DFT-r2SCAN gives a Si dangling bond (backed by two C and one N) with added SH near the interface of nitrided SiO2 on 4H-SiC(11-20) (0.7 Å on the 4H-SiC side of interface 1) (remark: one site in one model; the site was built around H, so may be tight; a lower structure may be missing; its depth differs with its charge; not checked against measurements) a passivation reaction energy (negative if exothermic) exchanging atoms with orthorhombic S8 and H2 molecules (Fermi level at mid-gap of 4H-SiC) of -1.95 eV and a ΔE_pass for H2S → 1/2 H2 passivation (exothermic < 0), EF at midgap of 4H-SiC of -1.67 eV.
DFT-r2SCAN gives a Si dangling bond (backed by two N and one O) with an added SH near the Si4O5N2/Si(001) interface (within non-crystalline Si4O5N2, 4.1 Å from interface no. 1) (remark: one site in one model; the site was built around H, so may be tight; a lower structure may be missing; not checked against measurements) a passivation reaction energy (negative if exothermic) exchanging atoms with orthorhombic S8 and H2 molecules (Fermi level at mid-gap of Si) of 0.22 eV and a defect passivation energy with H2S as the reactant and 1/2 H2 as the byproduct (Fermi energy at the center of the silicon bandgap, negative if exothermic) of 0.50 eV.
DFT-r2SCAN gives the Si_2O≡Si• dangling bond with added SH, near the HfSiO4/Si(001) interface (0.6 Å into the silicon from its lower (001) interface with HfSiO4 (interface 2)) (remark: one site in one model; the site was built around H, so may be tight; a lower structure may be missing; not checked against measurements) a passivation reaction energy (negative if exothermic) exchanging atoms with orthorhombic S8 and H2 molecules (Fermi level at mid-gap of Si) of -1.33 eV and a defect passivation energy with H2S as the reactant and 1/2 H2 as the byproduct (Fermi energy at the center of the silicon bandgap, negative if exothermic) of -1.04 eV.